Computed values

[HSE06 ΔSCF on r²SCAN+rVV10 geometries] clean β-Si3N4(0001) surface, C atom (in C11H22HfN3; bonded to H, 2 C and Hf; one of 4 alike) of reacted HfCp(NMe2)3 (split into C11H22HfN3 (on N and Si) and H (on N)), at a coverage of 0.67/nm² (remark: its lab check passed, but had no case like this; the surface is metastable, as it has a lower form; other products may be lower): EB(C 1s) (adsorbate-free surface E_vac = 0, calibrated to one experimental line) = 290.36 eV